Calculated properties

crystal  space group  system  theory  remark  result
ScSbSe3  P21/m  2D form, 2 layers  vdW-DF-cx  -  ionization potential 5.4 eV
hafnium telluride (Hf5Te4)  I4/m  In-on-Hf substitution (In_Hf) (13-fold site), 1 in 15  N12  doubtful: it includes the strain energy of another functional's geometry  substitution energy 2.0 eV
strontium hafnium sulfide (Sr2HfS4)  Pbam  (100) slab, 14.6 Å film  DFT-PBEsol  -  ionization potential 5.1 eV
V-Cr-Os-Ru compound V6CrOs3Ru2  Immm  -  DFT (LDA)  -  density of states within about 0.4 eV of the Fermi level 1.119 states/eV per atom
BeZn4Te5  R3m  Bi substituting for Zn (site 3 of 4), 1 in 16  r2SCAN0  -  calculated gap between filled and empty levels 0.847 eV; largest spin moment on one atom 0.365 μB
Ba-Pd-Zn-Al compound BaPdZnAl  R3m  -  DFT (LDA)  -  density of states within about 0.2 eV of the Fermi level 0.732 states/eV per atom; mean Fermi velocity 4.870 10⁵ m/s
In2GeSiO7  Cm  Cd-on-In substitution (Cd_In), 1 in 6  DFT-r2SCAN  -  net spin moment of the cell 1 μB; largest spin moment on one atom 0.167 μB
W-Mo compound W2Mo5  I4/mmm  neutral missing W atom (v_W), 35-atom cell, Mo-rich  vdW-DF2  doubtful: it includes the strain energy of another functional's geometry  formation energy 1.8 eV
Fe3As  Pm-3m  (111) surface, 6.2 Å film  DFT (LDA)  -  net magnetic moment 1.5 μB per atom
Ir-Ni compound Ir2Ni  Pnma  (001) slab, 3.9 Å film  DFT-PBEsol  -  density of states within about 0.2 eV of the Fermi level 1.309 states/eV per atom; spin polarisation near the Fermi level 0.36 %; largest spin moment on one atom 0.693 μB
BaPbHgO2Br2  Cm  neutral antisite Br on the Pb sublattice (Br_Pb), 28-atom cell  DFT-PBEsol  -  calculated gap between filled and empty levels 0.471 eV
actinium gallium fluoride (AcGaF6)  R-3m  neutral missing F atom (v_F), 24-atom cell  DFT-PBEsol  -  calculated widest gap near the Fermi level 3.485 eV; calculated gap between filled and empty levels 0.627 eV
barium calcium cadmium arsenide (BaCaCdAs2)  Cmc21  K-on-Ba substitution (K_Ba), 1 in 6  PET-OMAD-S (machine-learned potential)  -  substitution energy 1.7 eV
silver antimonide (Ag8Sb)  I4/mmm  (100) slab, 17.4 Å film  DFT-PBEsol  -  calculated band gap 0.0 eV
Pt5NiCu6  Immm  (001) surface, 17.1 Å film  DFT-PBEsol  -  calculated band gap 0.0 eV
lanthanum rhodium gold antimonide (La2Rh3AuSb4)  C222  -  DFT-HSE06  -  density of states within about 0.4 eV of the Fermi level 0.333 states/eV per atom